crystal  space group  case  method  remark  result
crystalline Al2O3  R-3c  etch reaction 1/2 Al2O3(s) + 3 HCl(g) + NMe3(g) → AlCl3(NMe3)(g) + 1.5 H2O(g)  rev-vdW-DF2//r2SCAN+rVV10  only r2SCAN+rVV10 has a lab check's verdict  overall energy of reaction per atom etched -0.42 eV
gallium zinc oxide (amorphous, 5 Ga per 1 Zn)  -  Ga atom (bonded to 4 O; 3.95 Å from the defect) at an O vacancy (charge 0; the missing O was bonded to 3 Ga; nearest metals Ga at 1.5 Å, Ga at 1.5 Å, Ga at 2.0 Å, Ga at 3.2 Å and Zn at 3.3 Å)  LAK on r2SCAN geometries  such values missed their lab check; a learned potential made the glass  C_Q (e²qQ/h) of ⁷¹Ga -22.2 MHz
V_O with added F near the a-ZrO2/a-Al2O3 interface  -  1.9 Å into the amorphous Al2O3 from interface 1  HISS  one site in one model; a lower structure may be missing; not checked against measurements  passivation reaction energy referenced to F2 molecules, with the Fermi level at mid-gap of amorphous ZrO2 (negative = exothermic) -3.10 eV; ΔE of the reaction defect + HF → passivated defect + 1/2 H2 at EF = midgap of amorphous ZrO2 (ΔE < 0 exothermic) -0.06 eV
Pt adatom on freestanding monolayer 1T-ZrSe2  -  -  rev-vdW-DF2  not checked against measurements  ΔHf(q = 0) vs fcc Pt 0.89 eV
germanium (Ge)  Fd-3m  F interstitial at the 90° Shockley partial dislocation, Burgers vector 1/6⟨112⟩, line along ⟨110⟩, glide plane (111), core structure: glide set, with the single-period reconstruction, one defect per 16.1 Å of line  HSE06 on r2SCAN geometries  the same calculation in r2SCAN missed its lab check in Si; the clean core has a lower form, which was corrected for; an electronic state is unsure  segregation energy to the dislocation with EF at VBM + 0.04 eV, sign chosen so that positive means attraction 0.80 eV; segregation energy to the dislocation with EF at VBM + 0.61 eV, sign chosen so that positive means attraction 0.63 eV
aqueous cleavage of the Si-O bond of SiH2(SiH3)-OH (a cluster model of silicon) by acid hydrolysis with H3O⁺  -  3 further explicit waters, etchant at 1 mol/L, associative path  ωB97M-V/C-PCM//B3LYP-D4  this method missed its lab check; probably too high, as the hydronium must stay beside the bond  complexation free energy at 25 °C (reactant complex minus separated reactants) 31.7 kJ mol⁻¹; relative Gibbs energy of the intermediate adduct (25 °C, separated reactants taken as zero) 44.5 kJ mol⁻¹; free energy of the product complex with respect to the isolated reactants at 25 °C 34.7 kJ mol⁻¹
an O vacancy near the interface of orthorhombic HfO2(100) on amorphous SiO2  -  5.8 Å into the orthorhombic HfO2 from interface 1, at a site bonded to 3 Hf  HSE  one site in one model  net spin polarization N↑ − N↓ in charge state 0 0.00 Bohr magnetons; minimum hafnium–hafnium separation across the vacancy in the 0 charge state 3.40 angstrom
amorphous Ga-Zn oxide (Ga:Zn = 1:1)  -  O atom (neighbours Ga at 1.87 Å (which has 4 O), Zn at 1.90 Å (3 O), Zn at 1.97 Å (4 O), Zn at 2.15 Å (4 O); 2.75 Å from the defect) at an O vacancy (charge +2; the missing O was bonded to 4 Zn; nearest metals Zn at 2.3 Å, Zn at 2.5 Å, Zn at 2.7 Å, Zn at 2.7 Å and Ga at 3.3 Å)  r²SCAN  such values missed their lab check; a learned potential made the glass  C_Q(¹⁷O) 1.31 MHz; asymmetry ηQ of the quadrupole coupling tensor 0.04
wurtzite gallium nitride  P63mc  Pt interstitial, charge +3, spin 1/2, about C1 symmetry  PBEsol on HSE06 geometries  this charge is never the stable one  combined contribution of all gallium atoms to the net spin magnetisation 0.06 electrons; combined contribution of all nitrogen atoms to the net spin magnetisation 0.52 electrons; combined contribution of all platinum atoms to the net spin magnetisation 0.42 electrons
amorphous multicomponent oxide with In, Ga and Zn cations in a mole ratio of 1:3:2  -  H atom (neighbours Ga at 1.77 Å (which has 4 O), In at 1.91 Å (4 O); nearest O at 2.54 and 2.71 Å) at interstitial H (charge -1; as H on metal; nearest metals Ga at 1.8 Å, In at 1.9 Å, Ga at 3.1 Å, Ga at 3.3 Å and Ga at 3.3 Å)  LAK on r2SCAN geometries  such values missed their lab check, which had only other elements; a learned potential made the glass; usually not the lowest form at this charge; includes a lasting rearrangement of the glass  ²H NMR quadrupolar coupling parameter C_Q 0.074 MHz; asymmetry ηQ of the quadrupole coupling tensor 0.07
bare rutile SnO2(110)  -  ordered monolayer of the amine C8H19N (R-NH2 → RNH2*, R = octyl), 3.11 molecules per nm², 2 per cell  rev-vdW-DF2  not checked against measurements; sensitive to the slab's thickness  per-molecule reaction energy ΔEr (from the uncoated surface and gaseous reactant, ΔEr < 0 favorable) -2.34 eV; reaction energy per unit area relative to the uncoated surface and gas-phase molecules (negative = favorable) -7.3 eV/nm²
Σ11 (113)[1-10] symmetric tilt grain boundary in fcc Ir  -  pulled along its normal at 0 K with the lateral lattice held, 22-site bicrystal 2.7 Å across at its narrowest with boundaries 13 Å apart, 450 eV cutoff, strain counted from the clean bicrystal's length  r²SCAN  less sure, as a step didn't converge; a rearranged structure's, as it gave way in part first, so it may depend much on the loading steps  most-stretched Ir–Ir bond length at peak stress 5.13 angstrom; maximum cavity radius at peak stress, measured to the closest nucleus 2.6 angstrom; maximum sideways shift between adjacent atoms at the stress peak 2.2 angstrom
aqueous cleavage of the Ge-H bond of Ge(GeH3)3-H (a cluster model of germanium) by HF with H3O⁺  -  3 further explicit waters, etchant at 1 mol/L, its parts already together, direct path with no adduct  PBE0-D3(BJ)/SMD//B3LYP-D4  this method missed its lab check  complexation free energy at 25 °C (reactant complex minus separated reactants) 22.7 kJ mol⁻¹; Gibbs free energy of activation for Ge–F bond formation, Ge–H bond cleavage and 3 H transfers at 25 °C relative to the separated reactants 131.7 kJ mol⁻¹; free energy of the product complex with respect to the isolated reactants at 25 °C 20.5 kJ mol⁻¹
amorphous In2O3  -  O atom (bonded to 4 In; 2.50 Å from the defect) at interstitial H (charge +1; as a hydroxyl; nearest metals In at 2.4 Å, In at 2.7 Å, In at 2.7 Å, In at 2.8 Å and In at 2.8 Å)  LAK on r2SCAN geometries  such values missed their lab check; a learned potential made the glass  C_Q(¹⁷O) -2.92 MHz
rutile GeO2(110) pre-fluorinated to 5.6 terminal and 5.6 bridging F per nm², with 7.5 HF per nm² subsequently adsorbed  -  1.07 nm² cell  r2SCAN+rVV10  a rebuilt layer, which a real surface needn't reach; from a provisional projection; sensitive to the slab's thickness  baseline mean ICOHP per surviving O–Ge back bond, prior to modification, surface O that goes on to bond 1 added H -5.60 eV; ICOHP_avg,after of retained O–Ge back bonds for surface O coordinated by 1 added H -5.52 eV
the reaction CuCl* + Al* → AlCl* + Cu* on Al/Cu-terminated η2-CuAl(001) (axes b < c < a)  -  -  harmonic transition-state theory on rev-vdW-DF2  this method missed its lab check on barriers; the saddle is only one stage's, and another may be higher; DFT didn't follow the whole path  log₁₀(k1/s⁻¹), forward step, per site with θ = 1 for each adsorbed reactant, T = 200 °C 5.8; log₁₀(k1/s⁻¹), forward step, per site with θ = 1 for each adsorbed reactant, T = 300 °C 7.1; log₁₀(k1/s⁻¹), forward step, per site with θ = 1 for each adsorbed reactant, T = 400 °C 7.9; base-10 logarithm of the per-site reverse rate constant in s⁻¹ at 300 °C and unit coverages 9.8
SiH4 on Si-terminated tetragonal WSi2(112) in the presence of preadsorbed tungsten (18.5 × 10¹⁴ atoms/cm²)  -  1.24 nm² cell  rev-vdW-DF2  an adsorbed state may be short-lived; it may split as it lands; the layer is metastable  smallest bond length between Si of the adsorbate and W of the surface 2.61 angstrom; smallest bond length between H of the adsorbate and W of the surface 1.81 angstrom; longest Si-H bond length in the adsorbate 1.77 angstrom
Ge-doped BP (F-43m, 6.7×10²⁰ cm⁻³, 1.56% of B sites substituted)  -  periodic array of neutral dopants, at the undoped r2SCAN lattice, site symmetry -43m  r²SCAN  not checked against measurements  mean Ge nearest-neighbour bond length 2.205 angstrom; displacement Δr of Ge relative to the host lattice site 0.00 angstrom; mean radius R1 of the replaced atom's first coordination shell in the dopant-free host 1.964 angstrom
the reaction N2O* → NO* + N* on Ru(0001) precovered with 2.9 tmm per nm²  -  1.02 nm² cell, tmm: trimethylenemethane  harmonic transition-state theory on RPBE//rev-vdW-DF2  the reactant is unbound in this method, so this means little  log10 of the rate constant of the forward reaction in s⁻¹ at 200 °C 10.9; log10 of the rate constant of the forward reaction in s⁻¹ at 300 °C 11.3; log10 of the rate constant of the forward reaction in s⁻¹ at 400 °C 11.5
Q³ α-cristobalite SiO2(101) surface (4.9 SiOH nm⁻²)  -  band of the O-H stretch of hydrogen-bonded OH bonded to Si (one mode per cell) at the reacting site after the step O-H* + HfCp2Cl2 → O-Hf(C5H5)2Cl* + HCl, 1.6 nm² cell  rev-vdW-DF2  such values missed their lab check in r2SCAN+rVV10; the product may have lower forms  ν̃_harm 3419 cm⁻¹
Ge dangling bond (backed by two Si and one Ge) with added OH near the interface of SiO2 on relaxed Si0.5Ge0.5(001)  -  0.5 Å into the Si0.5Ge0.5 from interface 2  HSE  one site in one model; the passivant doesn't stay bonded at the defect; the defect moves or rebonds away from this site; its rebonding leaves an atom further out short of a bond; its depth differs with its charge; this method missed its lab check  73Ge isotropic hyperfine interaction at the main spin-bearing atom, charge state -1 -244.5 MHz
rhodium silicide Rh2Si  Pnma  Co2Si-type structure, axes b < a < c, in tension along [001], other stresses relaxed  r²SCAN  not checked against measurements  engineering tensile strain at peak stress 20 %
O_i near the SiO2/Si0.75Ge0.25(110) interface, Si0.75Ge0.25 strained to Si  -  8.7 Å into the Si0.75Ge0.25 from interface 1, bonded to 2 Si at charge 0, Fermi level at the VBM of Si0.75Ge0.25, against O2 molecules  HSE  one site in one model; not checked against measurements  ΔHf (q = 0) -2.36 eV
indium gallium oxide (amorphous, 1 In per 5 Ga)  -  Ga atom (bonded to 5 O; 3.66 Å from the defect) at an O vacancy (charge 0; the missing O was bonded to 3 Ga; nearest metals Ga at 1.5 Å, Ga at 1.5 Å, Ga at 3.4 Å, Ga at 3.7 Å and Ga at 3.7 Å)  r²SCAN  not checked against measurements; a learned potential made the glass; includes a lasting rearrangement of the glass; with the core hole its sign may differ  ΔEB(Ga 1s, initial state) with respect to the pristine-film Ga average 0.32 eV; change in the atom's initial-state Ga 1s binding energy on introducing the defect 0.08 eV
CaF2  Fm-3m  interstitial H next to interstitial H, charge 0, D3d symmetry, atom: the other of the defect's two H, with 1 H and 3 Ca as neighbours  r²SCAN  -  on-site IFC along the stiffest principal axis (rest of the lattice fixed) 39.0 eV/Å²; on-site force constant along the intermediate principal axis (all other atoms fixed) 1.27 eV/Å²; minimum principal value of the onsite force-constant tensor Φii (all other atoms clamped) 1.20 eV/Å²; harmonic zero-point energy difference (H minus D) 64 meV
polar Pca2₁ Hf0.5Zr0.5O2 containing Be on 3.12% of cation sites together with compensating O-site vacancies on 1.56% of O sites  -  (111) film at +2% biaxial strain, one quasi-random Zr16Hf15BeO63 cell, uniform polarization reversal with oxygen crossing the cation planes, through Pbcm  r2SCAN+rVV10  not checked against measurements  polarization switching barrier 159.0 meV per formula unit; total energy change on polarization reversal with the dopant configuration frozen 2.9 meV per formula unit; spontaneous polarisation along c, taken as half the switched charge 75.2 μC/cm2; out-of-plane component of the spontaneous polarization (Ps) 42.7 μC/cm2
indium gallium oxide (amorphous, 1 In per 2 Ga)  -  Ga atom (bonded to 4 O; to 5 O without the defect; 2.19 Å from the defect) at an O vacancy (charge +2; the missing O was bonded to 1 In and 2 Ga; nearest metals In at 2.1 Å, Ga at 2.2 Å, Ga at 2.4 Å, Ga at 3.0 Å and Ga at 3.7 Å)  r²SCAN  not checked against measurements; a learned potential made the glass; includes a lasting rearrangement of the glass; without the cell's charged background, about 0.2 eV higher per unit of positive charge; with the core hole its sign may differ  ΔEB(Ga 1s, initial state) with respect to the pristine-film Ga average 0.24 eV; change in the atom's initial-state Ga 1s binding energy on introducing the defect 0.58 eV
the reaction Si3H8* → SiH3SiH2SiH2* + H* on Ru/Si-terminated CsCl-type RuSi(110) precovered with 12.3 O per nm²  -  0.97 nm² cell  r2SCAN+rVV10//rev-vdW-DF2  not checked against measurements; the surface itself rearranges; the layer rearranges into a lower form than its reference; an adsorbed state may be short-lived; it may split as it lands; the layer has a lower arrangement that the search missed; the search may have missed a lower arrangement of the layer; may include a further rebuilding of the surface  ΔE_rxn (species adsorbed separately) -0.05 eV
m-hafnium oxide  -  Nb dopant on a Hf site adjacent to interstitial O, in its lowest form at each charge  DD-r2SCAN  not checked against measurements  relaxation volume (charge state -2, electron reservoir at the VBM) 3.0 Å³; relaxation volume ΔV_rel of the -2 charge state, Fermi energy at the conduction band edge 0.5 Å³
reaction MoCp2Cl2* → MoCpCl2* + (Cp)* on Mo(110) precovered with 9.1 NH per nm²  -  1.75 nm² cell  harmonic transition-state theory on RPBE//rev-vdW-DF2  the layer rearranges into a higher form than its reference, and a lower one may exist; an adsorbed state may be short-lived; the layer has a lower arrangement that the search missed; only an estimate, as no saddle converged; may be too fast, as any rise to the separated fragments isn't counted; the reactant is unbound in this method, so this means little  log10 of the rate constant of the forward reaction in s⁻¹ at 200 °C 0.0; log10 of the rate constant of the forward reaction in s⁻¹ at 300 °C 2.1; log10 of the rate constant of the forward reaction in s⁻¹ at 400 °C 3.6
ruthenium dioxide (RuO2)  P42/mnm  rutile-type structure, in shear on (110) along [001], other stresses relaxed  r²SCAN  run without spin, though a magnetic state lies lower at the highest stress  bond distance r_Ru–O (bond with the largest elongation, shear strain 17.5%) 1.987 angstrom; bond distance r_Ru–O (bond with the largest elongation, shear strain 21%) 2.013 angstrom; bond distance r_Ru–O (bond with the largest elongation, shear strain 24.5%) 2.047 angstrom
4H-silicon carbide  P63mc  Ga dopant on a Si site adjacent to a Mg dopant on a Si site, 4H polytype, charge -1, spin 1, on the hexagonal site of Si and the quasi-cubic site of Si, about C1 symmetry, nucleus: Si with 4 C at 1.85 to 1.89 Å, 5.02 Å from the atom with the most spin  PBEsol on HSE06 geometries  the ground state is unsure; the isotropic part lacks core polarization  isotropic hyperfine constant a(²⁹Si) 8.00 MHz; b(²⁹Si) (A∥ = a + 2b) 0.04 MHz